* rhombohedral TiFeBiSrO6 (R3, rhombohedral): r²SCAN+U G 66 GPa, E 167 GPa